Calculated properties

| Formula | System | Theory | Remark | Result |
|---|---|---|---|---|
| initially bare rutile TiO2(110), after adsorbing 2.6 HF per nm² | 1.15 nm² cell | r²SCAN+rVV10 | a rebuilt layer, which a real surface needn't reach; sensitive to the slab's thickness | mean Bader charge of added H bonded to 1 O 0.63 e; average H–O distance for added H with 1 bonded O neighbours 0.973 Å |
| OH-covered am-SiO<sub>2</sub> in a rearranged geometry, with 0.7 × 10¹⁴ OH/cm² replaced by Cl | 1.45 nm^2 surface supercell | r²SCAN+rVV10 | one patch of a glass that a learned potential made | mean Bader charge of added Cl bonded to 1 Si -0.78 e; average Cl–Si distance for added Cl with 1 bonded Si neighbours 2.019 Å |
| HCl-treated amorphous HfO<sub>2</sub> with 3.3 HCl/nm² adsorbed on a surface that started with 6.7 OH/nm² | 1.20 nm^2 surface supercell | r²SCAN+rVV10 | a rebuilt layer, which a real surface needn't reach; one patch of a glass that a learned potential made | mean Bader charge of added H bonded to 1 O 0.63 e; average H–O distance for added H with 1 bonded O neighbours 0.982 Å |
| Cu(110) slab, initially bare, with O surface coverage of 22.3 atoms per square nanometre | 0.72 nm^2 surface supercell | r²SCAN+rVV10 | a rebuilt layer, which a real surface needn't reach; r2SCAN+rVV10's magnetism here may be an artefact | average Bader partial charge on added O with 4-fold Cu coordination and at least one bonded Cu more than 0.6 Å above it -1.10 e; average d(O–Cu) (added O bound to 4 Cu, one or more of which sit over 0.6 Å above it) 1.944 Å |
| AlN(10-10), with one OH on each top Al and one H on each top N, after adsorbing 2.2 HF per nm² | 0.93 nm^2 surface supercell | r²SCAN+rVV10 | a rebuilt layer, which a real surface needn't reach; the starting surface has a lower form | mean Bader charge of added F bonded to 1 Al -0.90 e; average F–Al distance for added F with 1 bonded Al neighbours 1.735 Å |
| initially bare C-type (bixbyite) In<sub>2</sub>O<sub>3</sub>(111) after 2-for-1 substitution of F for O at 6.8 O sites per square nanometer | 1.78 nm^2 surface supercell | r²SCAN+rVV10 | a rebuilt layer, which a real surface needn't reach | mean Bader charge of added F bonded to 2 In -0.76 e; average F–In distance for added F with 2 bonded In neighbours 2.153 Å |